Computed values

compound & case & method & shortest bond from adsorbate Cl to surface Hf [Å] & shortest bond from adsorbate Al to surface O [Å] & largest change in Al-Cl bond length on adsorption [Å] \\
\hline
AlCl3 adsorbed on the clean m-HfO2(-111) surface & adsorbed as the whole molecule, 0.76 per square nanometre & r2SCAN+rVV10 & 2.75 & 1.74 & 0.142 \\